shorted FeCAP made of (001)-oriented Pca21 Hf0.5Zr0.5O2 and W(110) electrodes, 8 cation planes thick, ordered alloy, bcc W strained to fit the film, abrupt single-domain model, polarization counted from cubic fluorite, with V in place of all the outermost cations and 1/2 O added for each outermost cation at its top interface, polarized toward the top interface, at the interface that the polarization points away from / r2SCAN+rVV10 (remark: not checked against measurements) / areal density of contacts from the film's O to the electrode's W 18.9 per nm² / shortest length of contacts from the film's O to the electrode's W 2.05 Å / mean length of contacts from the film's O to the electrode's W 2.17 Å / areal density of contacts from the film's Hf to the electrode's W 15.1 per nm² / shortest length of contacts from the film's Hf to the electrode's W 2.96 Å / mean length of contacts from the film's Hf to the electrode's W 3.53 Å